DFT results

Crystal & Space group & Case & Functional & Result \\
\hline
BaCaAg$_{2}$SeTeF$_{2}$ & Imm2, no. 44 & - & HSE06 & formation energy -2.12 eV per atom \\
Ga$_{5}$AlN$_{2}$As$_{4}$ & Cm, no. 8 & N-site C (site 1 of 2), 1 out of 6 & r2SCAN & substitution energy 1.59 eV \\